Simulation summary

Mn3Pt4Au in Pmmm / r²SCAN / magnetization 0.44 T / degree of spin polarisation at the Fermi energy 27 %
Fr₃MoF₈ in I4̄2m, tetragonal / r²SCAN+U / magnetization 0.048 T
La₃Co₇B₂ in C2/m, monoclinic / r²SCAN / magnetization 0.24 T / degree of spin polarisation at the Fermi energy -26 %
francisite-type BiCu₃O₂(SeO₃)₂I / r²SCAN+U+rVV10 / magnetization 0.15 T
Fe₃PdAs₄ in Pm, monoclinic / r²SCAN / magnetization 0.19 T / degree of spin polarisation at the Fermi energy 56 %
Li₄PdGaO₆ in C2, monoclinic / r²SCAN / magnetization 0.11 T / degree of spin polarisation at the Fermi energy -97 %
LaYFe4 in F-43m / r²SCAN / magnetization 0.91 T / degree of spin polarisation at the Fermi energy -78 %
C32H28N6NiO4 in P-1 / r²SCAN+rVV10 / magnetization 0.035 T